When K2Gd4Cu4S9 (C2/m) is calculated with r2SCAN, the net magnetic moment μ is 0.0 μB/atom.